When the V_Os–He complex in Al1 Os1 (Pm-3m) (helium with 8 Al and 6 Os in its coordination shell) is calculated with r2SCAN meta-GGA, the lowest of the three local vibrational mode energies of He (host atoms fixed) is 57 meV, the intermediate ħω of the three localized He modes in a rigid host lattice is 57 meV and the highest vibrational mode energy ħω of He (host atoms fixed) is 57 meV.